First-principles data

Crystal	Case	Method	Remark	a (fixed at the monolayer value) [Å]	Shift in the vacuum electrostatic potential step, Δ(V_above − V_below) [mV]	Switchable out-of-plane polarization P_2D (half the absolute change in dipole per area) [pC/m]	Sliding barrier per unit cell out of AbbA BaaB stacking [meV per unit cell]	Sliding barrier per area (out of AbbA BaaB stacking) [meV/Å²]	Barrier to interlayer sliding starting from AbbA CbbC stacking [meV per unit cell]
bilayer of GaSe-type GaInS2 (S-Ga-In-S from the bottom) sliding from AbbA BaaB to AbbA CbbC stacking	stacking sequence read from the bottom up, capital letters denote anions	LDA	not checked against measurements	3.660	-2.9	0.013	16.05	1.383	14.11